Simulation summary

Within PBEsol on HSE06 geometries, C on O's site next to Y on Al's site in alpha-Al2O3 (R-3c) (charge -1, spin 1/2, about C1 symmetry, nucleus: Y with 5 O at 2.07 to 2.29 Å and 1 C at 2.20 Å, part of the defect, 2.2 Å from the atom with the most spin) (remark: the isotropic part lacks core polarization) is found to have an isotropic ⁸⁹Y hyperfine coupling a of -87.9 MHz and an axial ⁸⁹Y hyperfine coupling b (A∥ = a + 2b) of -11.4 MHz.